Relaxed structures from a DFT study of these cases:
- an O vacancy with added N near the interface of amorphous ZrO2 on amorphous Al2O3
- an O vacancy near the interface of amorphous ZrO2 on amorphous Al2O3

They can include metastable forms and reference structures, such as a clean host or a free molecule. Learned potentials proposed many of the starting structures, and made any amorphous part.

A periodic cell (Al52NO157Zr40, charge +4, net moment 1 μB), relaxed in r2SCAN:
250
Lattice="11 0 0 0 11 0 0 0 23.5601" pbc="T T T"
O 0.692 4.506 0.143
Al 3.234 7.134 0.141
Zr 10.992 6.551 0.159
Zr 4.594 2.219 0.415
Zr 1.08 9.453 0.397
O 9.591 3.088 0.533
O 7.052 7.253 0.495
O 2.288 0.126 0.613
O 3.706 5.407 0.567
Zr 8.12 1.776 0.854
O 10.07 8.282 1.045
Zr 8.006 8.909 1.077
Zr 4.441 9.975 1.102
O 1.653 7.542 1.286
O 4.345 7.771 1.46
O 8.589 10.923 1.452
O 7.406 4.968 1.557
O 0.83 1.928 1.676
O 6.291 9.835 1.771
Zr 5.319 5.77 1.883
O 4.354 1.031 1.989
O 4.972 3.637 2
O 10.175 5.855 2.102
Zr 0.003 3.791 2.154
O 0.715 9.797 2.41
O 6.967 1.599 2.633
Zr 2.036 0.573 2.786
O 3.299 9.845 2.792
O 1.623 4.324 3.05
Zr 10.591 8.064 3.059
O 8.466 8.911 3.13
Zr 8.29 5.319 3.329
Zr 2.931 7.899 3.3
O 3.915 6.119 3.39
O 6.639 6.662 3.388
Zr 7.42 10.752 3.493
Zr 5.166 2.347 3.564
O 9.491 3.585 3.561
O 1.183 7.085 3.928
O 3.26 1.586 4.099
O 9.067 0.745 4.219
O 6.954 3.929 4.229
O 9.336 6.928 4.405
O 0.958 0.717 4.505
O 5.992 9.496 4.452
Zr 2.677 4.923 4.6
O 4.414 3.845 4.718
Zr 7.416 7.895 4.882
Zr 8.353 2.523 5.012
O 10.825 8.954 4.999
O 6.48 1.412 5.164
O 3.356 8.27 5.292
Zr 10.376 10.825 5.531
O 1.784 3.337 5.624
O 8.382 9.701 5.627
O 7.429 5.997 5.824
Zr 2.344 1.379 5.982
Zr 5.805 4.699 6.016
Zr 10.848 7.1 6.03
O 1.522 5.851 6.108
Zr 4.758 9.4 6.119
O 4.172 0.362 6.182
O 10.022 2.009 6.313
O 10.069 5.132 6.252
O 4.114 5.847 6.387
O 7.616 3.416 6.734
O 6.472 8.309 6.697
O 1.286 10.849 6.807
Zr 0.607 4.068 7.102
O 4.799 3.207 7.233
Zr 5.755 1.406 7.277
O 1.072 8.059 7.43
Zr 2.844 6.863 7.548
Zr 8.412 5.235 7.58
Zr 7.77 9.703 7.569
O 9.874 10.43 7.604
O 7.767 0.798 7.67
O 9.391 7.274 7.682
O 1.427 2.329 7.908
O 5.76 10.377 7.919
O 6.353 5.205 8.083
O 3.787 8.663 8.107
Zr 9.516 1.638 8.272
O 9.907 3.749 8.438
Zr 0.684 9.825 8.413
O 1.427 5.417 8.48
O 3.761 1.01 8.655
Zr 5.045 4.09 9.114
O 6.062 2.207 9.242
O 3.923 5.98 9.309
Zr 4.175 10.215 9.414
O 10.947 0.756 9.549
O 8.206 9.085 9.495
O 8.563 5.603 9.632
Zr 2.144 1.783 9.714
O 2.097 10.422 9.821
O 3.131 3.603 9.892
Zr 9.492 7.418 9.879
O 10.997 8.765 10.083
O 8.903 2.189 10.199
O 2.138 7.397 10.332
Zr 1.925 5.282 10.378
O 0.727 3.631 10.582
Zr 9.598 4.076 10.625
O 5.903 10.576 10.624
O 6.322 7.378 10.846
Zr 4.103 7.216 10.921
Zr 5.813 1.609 11.107
O 5.674 3.917 11.079
O 10.738 6.029 11.055
O 3.858 1.322 11.321
O 3.745 9.123 11.274
Zr 7.556 9.666 11.343
Zr 10.216 0.956 11.495
Zr 1.512 9.059 11.551
O 1.359 1.459 11.726
O 8.722 7.915 11.745
O 8.152 0.452 11.95
N 6.43 6.74 11.93
O 8.367 4.47 12.215
O 3.305 5.963 12.183
O 10.904 10.17 12.313
O 10.249 2.764 12.365
Al 0.967 3.178 12.352
Al 6.692 4.067 12.454
Al 2.853 1.233 12.835
Al 10.905 6.303 12.835
O 6.621 2.313 12.867
O 1.207 7.524 13.012
O 0.862 4.823 13.126
O 7.111 9.093 13.23
Al 7.864 7.393 13.275
O 2.139 10.489 13.323
O 2.337 2.901 13.486
Al 8.093 1.456 13.609
O 9.302 6.319 13.743
Al 2.809 6.655 13.811
O 4.277 0.671 13.878
O 9.775 0.778 13.891
O 6.738 4.813 14.038
O 3.624 8.246 14.106
Al 0.32 10.73 14.06
Al 8.534 4.65 14.22
Al 3.557 10.027 14.39
O 8.658 2.903 14.546
O 4.466 5.983 14.643
O 7.032 0.504 14.698
Al 1.619 4.102 14.794
O 6.899 7.355 14.933
Al 6.941 9.733 14.872
O 0.879 1.242 15.018
Al 5.475 1.328 14.975
Al 10.256 2.183 15.085
O 2.023 5.852 15.238
Al 4.985 7.627 15.19
Al 5.503 4.755 15.286
O 10.882 3.915 15.416
O 5.245 9.557 15.414
O 10.862 9.693 15.408
O 5.281 3.009 15.49
O 8.291 9.233 15.875
O 2.992 10.706 15.95
O 8.48 5.276 16.012
O 2.417 3.177 16.135
Al 2.189 1.325 16.191
Al 8.265 7.377 16.19
O 10.039 7.129 16.425
O 9.72 1.285 16.528
Al 10.289 5.222 16.609
Al 9.398 10.485 16.552
Al 0.112 8.508 16.698
O 5.216 0.921 16.783
O 4.434 7.506 16.867
Al 2.273 6.271 16.983
O 5.907 4.902 17.085
Al 4.412 10.315 17.075
Al 5.529 2.61 17.262
O 1.69 7.958 17.341
O 7.281 2.862 17.548
Al 7.703 4.665 17.53
O 0.753 5.524 17.543
O 7.397 7.225 17.734
O 8.063 0.039 17.81
Al 8.581 1.712 17.774
O 10.39 9.733 17.83
O 2.498 1.537 17.899
Al 2.57 3.401 17.921
O 3.242 5.201 18.015
O 9.617 4.367 18.104
Al 5.681 7.758 18.059
O 5.654 9.534 18.171
O 3.1 10.107 18.425
O 4.408 3.156 18.561
Al 4.927 5.051 18.638
Al 2.186 8.675 18.891
Al 7.068 10.229 18.969
O 1.215 3.574 19.11
Al 0.17 5.095 19.231
O 7.656 5.124 19.265
Al 2.611 0.571 19.415
O 9.165 2.085 19.363
O 5.343 6.657 19.372
Al 10.694 10.395 19.446
Al 8.056 6.938 19.498
O 0.819 0.691 19.715
O 9.796 6.807 19.668
O 7.738 8.815 19.748
Al 8.847 3.854 19.807
O 0.725 9.02 19.843
O 1.18 6.272 20.146
O 6.718 0.467 20.249
O 3.086 7.941 20.177
Al 0.901 2.373 20.4
O 5.327 4.464 20.404
O 2.701 2.038 20.468
Al 3.969 3.244 20.573
Al 0.052 7.57 20.604
O 9.435 10.793 20.585
O 10.333 4.202 20.732
O 3.691 10.699 20.716
Al 8.278 1.312 20.751
Al 2.71 6.318 21.035
O 7.866 3.079 21.1
Al 5.708 6.08 21.19
O 7.28 6.928 21.212
Al 5.296 0.301 21.418
O 2.982 4.534 21.361
Al 7.241 8.662 21.441
Al 3.969 8.814 21.452
O 5.061 2.223 21.553
O 5.647 9.392 21.572
Al 6.378 3.442 21.872
O 4.324 6.962 21.963
O 0.399 2.387 22.119
O 0.047 8.077 22.305
Al 9.494 10.622 22.344
O 8.427 1.002 22.513
Al 10.312 3.838 22.575
O 6.324 5.049 22.599
O 8.363 9.297 22.62
O 1.926 6.354 22.665
O 9.376 5.487 22.92
Al 2.458 4.54 23.127
O 3.098 8.925 23.06
O 0.033 10.952 23.086
O 4.99 0.302 23.176
O 2.722 2.757 23.427
Al 1.225 1.508 23.505
O 6.541 2.65 23.512
Al 7.702 5.713 23.49

A periodic cell (Al52NO157Zr40, charge +2, net moment 1 μB), relaxed in r2SCAN:
250
Lattice="11 0 0 0 11 0 0 0 23.5601" pbc="T T T"
O 0.697 4.509 0.14
Al 3.266 7.134 0.092
Zr 0.005 6.558 0.152
Zr 4.611 2.242 0.42
Zr 1.104 9.457 0.386
O 9.606 3.085 0.516
O 7.065 7.261 0.498
O 2.304 0.138 0.593
O 3.713 5.406 0.554
Zr 8.128 1.781 0.844
O 10.087 8.284 1.048
Zr 8.026 8.914 1.076
Zr 4.469 9.978 1.062
O 1.66 7.54 1.277
O 4.363 7.767 1.427
O 8.592 10.927 1.448
O 7.421 4.981 1.562
O 0.843 1.93 1.668
O 6.302 9.818 1.78
Zr 5.329 5.783 1.874
O 4.338 1.06 1.996
O 4.988 3.658 2.005
Zr 0.008 3.794 2.148
O 10.195 5.857 2.109
O 0.755 9.786 2.409
O 6.964 1.603 2.624
O 3.329 9.854 2.745
Zr 2.073 0.582 2.771
O 1.619 4.311 3.071
Zr 10.616 8.043 3.058
O 8.486 8.913 3.127
Zr 8.289 5.319 3.344
Zr 2.937 7.909 3.251
O 3.919 6.129 3.374
O 6.644 6.671 3.386
O 9.487 3.578 3.549
Zr 7.415 10.753 3.477
Zr 5.172 2.371 3.573
O 1.21 7.052 3.921
O 3.276 1.6 4.112
O 9.069 0.732 4.206
O 6.952 3.924 4.228
O 9.355 6.926 4.403
O 0.975 0.725 4.487
O 6.018 9.509 4.46
Zr 2.668 4.965 4.606
O 4.412 3.883 4.714
Zr 7.438 7.902 4.881
Zr 8.354 2.51 5.007
O 10.859 8.947 4.986
O 6.477 1.418 5.161
O 3.375 8.322 5.204
Zr 10.392 10.823 5.517
O 1.814 3.364 5.648
O 8.415 9.681 5.628
O 7.456 5.983 5.796
Zr 2.344 1.384 5.98
Zr 5.803 4.718 6.025
Zr 10.869 7.111 6.047
O 1.554 5.877 6.15
Zr 4.757 9.389 6.116
O 4.167 0.353 6.191
O 10.024 1.978 6.291
O 10.12 5.132 6.257
O 4.134 5.886 6.427
O 7.66 3.418 6.726
O 6.486 8.298 6.688
O 1.291 10.844 6.79
O 4.819 3.208 7.224
Zr 0.661 4.092 7.152
Zr 5.747 1.39 7.296
O 1.087 8.064 7.45
O 7.768 0.795 7.649
Zr 8.444 5.229 7.56
Zr 2.845 6.851 7.643
Zr 7.782 9.7 7.564
O 9.886 10.438 7.585
O 9.398 7.276 7.653
O 1.447 2.314 7.911
O 5.772 10.359 7.92
O 6.38 5.2 8.067
O 3.785 8.675 8.069
Zr 9.521 1.634 8.255
O 9.943 3.743 8.428
Zr 0.688 9.844 8.421
O 1.486 5.408 8.527
O 3.795 1.001 8.674
Zr 5.064 4.093 9.116
O 6.083 2.209 9.237
O 4.006 5.989 9.371
Zr 4.179 10.187 9.427
O 10.934 0.742 9.543
O 8.273 9.124 9.475
O 8.585 5.594 9.606
Zr 2.172 1.793 9.734
O 2.106 10.435 9.813
O 3.152 3.607 9.879
Zr 9.504 7.412 9.888
O 0.029 8.745 10.066
O 8.898 2.195 10.167
O 2.176 7.375 10.334
Zr 1.969 5.301 10.477
O 0.747 3.636 10.594
Zr 9.608 4.067 10.618
O 5.899 10.593 10.608
Zr 4.247 7.183 11.009
O 6.265 7.775 10.993
Zr 5.823 1.6 11.107
O 5.67 3.909 11.069
O 10.743 6.021 11.057
O 3.853 1.343 11.323
O 3.726 9.108 11.272
Zr 7.543 9.62 11.324
Zr 10.19 0.926 11.488
Zr 1.54 9.011 11.542
O 1.35 1.453 11.723
O 8.732 7.876 11.706
O 8.117 0.47 11.931
N 6.199 6.913 12.066
O 8.349 4.471 12.189
O 3.242 5.901 12.202
O 10.226 2.744 12.341
O 10.907 10.161 12.298
Al 0.941 3.161 12.356
Al 6.675 4.078 12.444
Al 2.845 1.225 12.833
Al 10.866 6.299 12.843
O 6.602 2.325 12.867
O 1.178 7.509 13.019
O 0.808 4.802 13.137
Al 7.759 7.34 13.2
O 7.241 9.126 13.257
O 2.135 10.485 13.314
O 2.31 2.89 13.494
Al 8.073 1.443 13.589
O 9.255 6.311 13.73
O 4.287 0.665 13.846
Al 2.796 6.623 13.815
O 9.762 0.77 13.877
O 6.721 4.822 14.028
O 3.601 8.229 14.094
Al 0.308 10.716 14.051
Al 8.517 4.649 14.215
Al 3.559 10.021 14.372
O 8.643 2.898 14.524
O 7.025 0.504 14.706
O 4.436 5.969 14.665
Al 1.587 4.081 14.806
O 6.858 7.369 14.941
Al 6.943 9.722 14.878
O 0.853 1.231 15.028
Al 5.459 1.31 14.976
Al 10.232 2.168 15.081
O 1.993 5.828 15.24
Al 4.969 7.623 15.183
Al 5.49 4.75 15.286
O 10.851 3.898 15.424
O 5.229 9.558 15.379
O 10.838 9.686 15.402
O 5.271 3 15.486
O 8.265 9.234 15.922
O 2.982 10.717 15.907
O 8.453 5.267 16.006
Al 2.167 1.305 16.209
O 2.385 3.163 16.153
Al 8.238 7.378 16.173
O 10.012 7.122 16.412
O 9.687 1.281 16.525
Al 10.258 5.215 16.613
Al 9.375 10.483 16.569
Al 0.09 8.498 16.69
O 5.194 0.908 16.781
O 4.427 7.522 16.864
Al 2.224 6.239 16.989
O 5.891 4.909 17.081
Al 4.353 10.305 17.08
Al 5.508 2.595 17.258
O 1.661 7.929 17.324
O 7.257 2.861 17.547
Al 7.683 4.668 17.535
O 0.715 5.501 17.547
O 7.385 7.221 17.731
O 8.049 0.046 17.836
Al 8.563 1.718 17.78
O 10.386 9.736 17.828
O 2.506 1.514 17.914
Al 2.547 3.366 17.947
O 3.216 5.193 18.027
O 9.576 4.356 18.096
Al 5.671 7.766 18.053
O 5.639 9.541 18.157
O 3.057 10.082 18.376
O 4.41 3.161 18.556
Al 4.91 5.05 18.634
Al 2.185 8.669 18.86
Al 7.034 10.235 18.979
O 1.174 3.542 19.118
Al 0.164 5.051 19.233
O 7.627 5.126 19.27
O 9.146 2.09 19.367
O 5.338 6.658 19.367
Al 10.714 10.384 19.445
Al 2.682 0.502 19.453
Al 8.027 6.942 19.498
O 0.865 0.643 19.747
O 9.761 6.844 19.665
Al 8.822 3.861 19.809
O 7.683 8.815 19.762
O 0.722 8.993 19.827
O 1.155 6.248 20.148
O 3.072 7.927 20.16
O 6.7 0.458 20.276
Al 0.995 2.32 20.393
O 5.317 4.467 20.411
O 2.753 2.013 20.451
Al 3.969 3.234 20.583
Al 0.039 7.559 20.592
O 9.441 10.789 20.573
Al 8.266 1.308 20.749
O 10.278 4.258 20.742
O 3.737 10.64 20.764
Al 2.699 6.32 21.017
O 7.847 3.074 21.099
Al 5.694 6.088 21.187
O 7.274 6.922 21.224
O 2.97 4.531 21.351
Al 3.951 8.885 21.401
Al 5.265 0.287 21.451
Al 7.233 8.657 21.469
O 5.059 2.24 21.593
O 5.656 9.367 21.694
Al 6.372 3.455 21.879
O 4.307 6.959 21.953
O 0.423 2.404 22.093
O 0.053 8.077 22.297
Al 9.511 10.621 22.329
O 8.443 1.002 22.509
Al 10.319 3.847 22.555
O 6.314 5.062 22.609
O 8.393 9.289 22.618
O 1.926 6.354 22.657
O 9.38 5.497 22.937
Al 2.461 4.544 23.116
O 3.091 8.927 23.051
O 0.045 10.957 23.08
O 5.072 0.346 23.227
O 2.731 2.767 23.433
Al 1.242 1.52 23.492
O 6.566 2.686 23.527
Al 7.705 5.722 23.488

A periodic cell (Al52NO157Zr40, charge +3), relaxed in r2SCAN:
250
Lattice="11 0 0 0 11 0 0 0 23.5601" pbc="T T T"
O 0.692 4.506 0.139
Al 3.265 7.132 0.097
Zr 0.001 6.554 0.151
Zr 4.606 2.232 0.415
Zr 1.1 9.452 0.375
O 9.603 3.085 0.515
O 7.05 7.259 0.503
O 2.302 0.132 0.596
O 3.711 5.403 0.56
Zr 8.127 1.779 0.843
O 10.076 8.281 1.042
Zr 8.017 8.912 1.07
Zr 4.463 9.974 1.07
O 1.65 7.541 1.295
O 4.355 7.764 1.437
O 7.421 4.979 1.547
O 8.585 10.925 1.463
O 0.837 1.922 1.666
O 6.298 9.815 1.785
Zr 5.332 5.778 1.864
O 4.341 1.048 1.996
O 4.987 3.651 2.007
Zr 0.011 3.784 2.136
O 10.187 5.852 2.106
O 0.741 9.793 2.402
O 6.973 1.604 2.637
Zr 2.063 0.571 2.766
O 3.323 9.843 2.765
O 1.629 4.313 3.048
Zr 10.61 8.061 3.045
O 8.484 8.909 3.126
Zr 8.305 5.32 3.312
Zr 2.933 7.899 3.259
O 3.922 6.125 3.377
O 6.651 6.66 3.389
O 9.493 3.575 3.543
Zr 7.426 10.749 3.472
Zr 5.172 2.356 3.563
O 1.193 7.068 3.934
O 3.271 1.59 4.105
O 9.07 0.738 4.22
O 6.965 3.934 4.23
O 9.351 6.927 4.402
O 0.971 0.716 4.49
O 6.014 9.506 4.456
Zr 2.683 4.936 4.584
O 4.42 3.859 4.719
Zr 7.433 7.893 4.875
Zr 8.356 2.521 5.002
O 10.85 8.956 4.986
O 6.477 1.427 5.177
O 3.37 8.288 5.247
Zr 10.39 10.823 5.52
O 1.798 3.347 5.624
O 8.409 9.685 5.628
O 7.444 5.998 5.827
Zr 2.346 1.382 5.966
Zr 5.817 4.701 6.017
Zr 10.88 7.1 6.01
O 1.553 5.856 6.118
Zr 4.761 9.393 6.105
O 4.172 0.356 6.193
O 10.104 5.131 6.247
O 10.036 2.001 6.303
O 4.142 5.865 6.404
O 7.65 3.422 6.73
O 6.482 8.307 6.69
O 1.295 10.849 6.799
Zr 0.642 4.078 7.115
O 4.817 3.202 7.233
Zr 5.754 1.393 7.285
O 1.087 8.059 7.429
Zr 8.435 5.236 7.562
Zr 2.857 6.856 7.57
Zr 7.78 9.702 7.556
O 9.888 10.434 7.601
O 7.774 0.797 7.665
O 9.417 7.267 7.671
O 1.457 2.326 7.907
O 5.774 10.364 7.926
O 6.372 5.197 8.085
O 3.787 8.668 8.082
Zr 9.529 1.637 8.256
O 9.934 3.756 8.435
Zr 0.701 9.831 8.408
O 1.468 5.418 8.493
O 3.796 0.996 8.682
Zr 5.059 4.086 9.116
O 6.078 2.208 9.257
O 3.975 5.99 9.332
Zr 4.19 10.183 9.419
O 10.959 0.758 9.543
O 8.229 9.073 9.474
O 8.564 5.608 9.618
Zr 2.164 1.778 9.72
O 2.112 10.42 9.821
O 3.141 3.602 9.884
Zr 9.523 7.408 9.855
O 0.017 8.763 10.077
O 8.914 2.195 10.177
Zr 1.931 5.274 10.416
O 2.149 7.378 10.353
O 0.731 3.626 10.586
Zr 9.598 4.077 10.611
O 5.931 10.558 10.638
Zr 4.133 7.162 10.967
Zr 5.807 1.581 11.108
O 5.665 3.953 11.082
O 10.744 6.018 11.05
O 6.258 7.728 11.059
O 3.849 1.329 11.322
O 3.753 9.094 11.263
Zr 7.632 9.675 11.33
Zr 10.223 0.967 11.489
Zr 1.523 9.041 11.553
O 1.352 1.466 11.733
O 8.728 7.883 11.708
O 8.16 0.489 11.94
N 6.231 6.953 12.038
O 8.331 4.506 12.184
O 3.229 5.897 12.19
O 10.227 2.785 12.349
O 10.896 10.172 12.302
Al 0.952 3.181 12.364
Al 6.678 4.044 12.46
Al 2.847 1.233 12.842
Al 10.892 6.299 12.836
O 6.613 2.305 12.853
O 1.185 7.523 13.019
O 0.831 4.815 13.142
Al 7.854 7.386 13.244
O 7.206 9.125 13.235
O 2.136 10.487 13.308
O 2.32 2.896 13.499
Al 8.088 1.454 13.603
O 9.289 6.315 13.734
O 4.293 0.664 13.842
Al 2.795 6.628 13.814
O 9.777 0.792 13.877
O 6.719 4.818 14.027
O 3.616 8.231 14.073
Al 0.31 10.729 14.062
Al 8.518 4.663 14.228
Al 3.564 10.023 14.37
O 8.646 2.912 14.524
O 4.458 5.979 14.633
O 7.028 0.507 14.699
Al 1.599 4.085 14.819
O 6.887 7.369 14.915
Al 6.94 9.731 14.873
O 0.861 1.237 15.034
Al 5.457 1.306 14.984
Al 10.24 2.182 15.093
O 2.017 5.831 15.246
Al 4.974 7.629 15.182
Al 5.487 4.748 15.288
O 10.858 3.908 15.424
O 5.233 9.552 15.372
O 10.839 9.688 15.4
O 5.27 2.998 15.48
O 8.269 9.235 15.902
O 2.986 10.717 15.904
O 8.454 5.279 16.006
Al 2.172 1.306 16.218
O 2.393 3.164 16.16
Al 8.245 7.381 16.189
O 10.017 7.128 16.414
O 9.681 1.283 16.522
Al 10.261 5.221 16.62
Al 9.373 10.484 16.573
Al 0.097 8.503 16.693
O 5.195 0.908 16.779
O 4.436 7.509 16.856
Al 2.228 6.242 17.001
O 5.89 4.909 17.076
Al 4.346 10.313 17.093
Al 5.507 2.597 17.258
O 1.668 7.934 17.326
O 7.256 2.86 17.536
Al 7.685 4.665 17.534
O 0.717 5.506 17.552
O 7.381 7.224 17.73
O 8.044 0.04 17.831
Al 8.557 1.715 17.781
O 10.386 9.739 17.827
O 2.513 1.512 17.92
Al 2.553 3.366 17.956
O 3.219 5.194 18.035
O 9.572 4.357 18.092
Al 5.668 7.766 18.058
O 5.634 9.541 18.154
O 3.051 10.083 18.38
O 4.413 3.161 18.556
Al 4.914 5.047 18.64
Al 2.181 8.67 18.869
Al 7.03 10.233 18.982
O 1.173 3.542 19.117
Al 0.165 5.05 19.238
O 7.622 5.123 19.268
O 9.135 2.089 19.367
O 5.341 6.658 19.371
Al 10.711 10.385 19.447
Al 2.679 0.503 19.462
Al 8.021 6.937 19.505
O 0.862 0.645 19.747
O 9.755 6.843 19.667
Al 8.818 3.859 19.811
O 7.671 8.807 19.762
O 0.716 8.993 19.829
O 1.15 6.249 20.155
O 3.071 7.924 20.164
O 6.696 0.457 20.277
Al 0.991 2.322 20.394
O 5.314 4.465 20.414
O 2.75 2.015 20.454
Al 3.966 3.235 20.592
Al 0.032 7.56 20.594
O 9.433 10.786 20.569
O 10.276 4.255 20.739
Al 8.261 1.307 20.752
O 3.73 10.638 20.769
Al 2.693 6.32 21.024
O 7.848 3.074 21.108
Al 5.687 6.086 21.193
O 7.273 6.915 21.237
O 2.967 4.532 21.358
Al 3.946 8.882 21.406
Al 5.261 0.282 21.453
Al 7.227 8.653 21.471
O 5.056 2.237 21.601
O 5.652 9.364 21.695
Al 6.37 3.452 21.885
O 4.303 6.958 21.959
O 0.418 2.402 22.094
O 0.055 8.079 22.3
Al 9.51 10.616 22.325
O 8.441 0.995 22.513
Al 10.315 3.844 22.551
O 6.302 5.058 22.614
O 8.389 9.286 22.618
O 1.923 6.354 22.667
O 9.379 5.499 22.933
Al 2.458 4.54 23.121
O 3.086 8.923 23.057
O 0.044 10.956 23.077
O 5.067 0.336 23.229
O 2.726 2.763 23.437
Al 1.239 1.514 23.488
O 6.562 2.68 23.533
Al 7.699 5.73 23.47
